## C4S6 [P21/c], at 6 GPa
r2SCAN+D3(BJ) results
distance from carbon to the furthest atom in its first coordination sphere: 1.745 Å
dilatation ΔV/V: -19.56 %

## C18Br6 [Fdd2], under an applied pressure of 3 GPa
r2SCAN+D3(BJ) results
distance from carbon to the furthest atom in its first coordination sphere: 1.383 Å
dilatation ΔV/V: -14.53 %

## Al4CO4 [Cmc21]
DFT-HSE06 results
distance from carbon to the furthest atom in its first coordination sphere: 1.954 Å

## AuSn3Nb8C4 [Imm2], under an applied pressure of 6 GPa
DFT-r2SCAN results
distance from carbon to the furthest atom in its first coordination sphere: 2.193 Å
dilatation ΔV/V: -3.116 %